| crystal | symmetry | expt. | method | result |
|---|---|---|---|---|
| CsGdCdTe3 | Cmcm | density 5.829 g/cm³ (orthorhombic, X-ray density) | r2SCAN+rVV10 | density 5.83 g/cm^3; energy above the lowest-energy combination of other phases -24 meV atom⁻¹; crystal binding energy relative to isolated atoms 3.61 eV per atom |
| manganese cobalt silicide MnCo3Si4 | R3 | - | r²SCAN | density 6.61 g/cm^3; energy above the lowest-energy combination of other phases 32 meV atom⁻¹; crystal binding energy relative to isolated atoms 4.93 eV per atom |
| hafnium titanium nitride HfTi7N8 | Fm-3m | - | r²SCAN | density 6.64 g/cm^3; energy above the lowest-energy combination of other phases 19 meV atom⁻¹; crystal binding energy relative to isolated atoms 6.76 eV per atom; DOS(EF) 0.43 per eV per atom |
| CuSbAs2 | I-42d | - | r²SCAN | density 5.76 g/cm^3; energy above the lowest-energy combination of other phases 49 meV atom⁻¹; crystal binding energy relative to isolated atoms 3.00 eV per atom; DOS(EF) 0.09 per eV per atom |
| magnesium niobium nitride Mg2NbN3 | C2/c | - | r²SCAN | density 4.88 g/cm^3; energy above the lowest-energy combination of other phases 17 meV atom⁻¹; crystal binding energy relative to isolated atoms 5.26 eV per atom |
| Th-Pt-Ag compound ThPtAg | Cmcm | - | r²SCAN | density 12.99 g/cm^3; energy above the lowest-energy combination of other phases 52 meV atom⁻¹; crystal binding energy relative to isolated atoms 5.64 eV per atom; DOS(EF) 0.51 per eV per atom |
| La-Pd-Ga compound La2PdGa3 | Pmc21 | - | r2SCAN+rVV10 | density 7.43 g/cm^3; energy above the lowest-energy combination of other phases 50 meV atom⁻¹; crystal binding energy relative to isolated atoms 4.47 eV per atom; DOS(EF) 0.60 per eV per atom |
| Th2CI3 | Ibam | - | r²SCAN | density 7.30 g/cm^3; energy above the lowest-energy combination of other phases 195 meV atom⁻¹; crystal binding energy relative to isolated atoms 4.89 eV per atom; DOS(EF) 0.55 per eV per atom |
| calcium niobium oxide Ca2Nb2O7 | C2/m | Ca2Nb2O7 (P21): density 4.39 g/cm³ | r²SCAN | density 3.57 g/cm^3; energy above the lowest-energy combination of other phases 30 meV atom⁻¹; crystal binding energy relative to isolated atoms 6.53 eV per atom |
| titanium vanadium sulfide Ti3VS6 | R-3 | - | r²SCAN | density 3.61 g/cm^3; energy above the lowest-energy combination of other phases -4 meV atom⁻¹; crystal binding energy relative to isolated atoms 5.21 eV per atom; DOS(EF) 0.44 per eV per atom |
| samarium indium hydride Sm2InH2 | I4/mmm | - | HSE06+D3 | density 7.83 g/cm^3; energy above the lowest-energy combination of other phases -37 meV atom⁻¹ |
| ZnBaOSe | P63mc | - | r²SCAN | density 5.37 g/cm^3; energy above the lowest-energy combination of other phases 38 meV atom⁻¹; crystal binding energy relative to isolated atoms 4.19 eV per atom |
| gallium vanadium oxide Ga4V2O9 | P-3c1 | - | r2SCAN+U | density 5.89 g/cm^3; energy above the lowest-energy combination of other phases 41 meV atom⁻¹ |
| strontium yttrium scandium telluride SrYScTe4 | Pnma | - | r²SCAN | density 5.28 g/cm^3; energy above the lowest-energy combination of other phases 4 meV atom⁻¹; crystal binding energy relative to isolated atoms 4.42 eV per atom |
| Ca-Zn compound CaZn5 | P6/mmm | - | r²SCAN | density 5.98 g/cm^3; energy above the lowest-energy combination of other phases -20 meV atom⁻¹; crystal binding energy relative to isolated atoms 1.83 eV per atom; DOS(EF) 0.31 per eV per atom |
| Ce2Co2Ge2C | C2/m | - | r²SCAN | density 7.62 g/cm^3; energy above the lowest-energy combination of other phases -15 meV atom⁻¹; crystal binding energy relative to isolated atoms 5.24 eV per atom; DOS(EF) 0.74 per eV per atom |